1. 4H-SiC (P63mc), As on Si's site next to Cl on C's site, 4H polytype, charge +1, spin 1/2, on the hexagonal site of C and the hexagonal site of Si, about Cs symmetry, nucleus: Cl with 3 Si at 2.20 to 2.45 Å, part of the defect, 2.45 Å from the atom with the most spin: DD-PBE0 on HSE06 geometries ³⁵Cl quadrupole coupling constant 23.0 MHz, spin density integrated over the atom's Voronoi cell 0.022 electrons
2. monoclinic zirconium(IV) oxide, substitutional chlorine on the oxygen site complexed with the fluorine interstitial (Cl_{O}–Fᵢ), charge +1, spin 1/2, on the O site with 3 Zr at a mean 2.09 Å, about C1 symmetry, nucleus: Cl with 1 O at 2.21 Å, 4 Zr at 2.47 to 2.92 Å and 1 F at 2.49 Å, part of the defect, 2.21 Å from the atom with the most spin: DD-PBE0 on HSE06 geometries (remark: this charge is never the stable one) ³⁵Cl quadrupole coupling constant -27.5 MHz, spin density integrated over the atom's Voronoi cell 0.248 electrons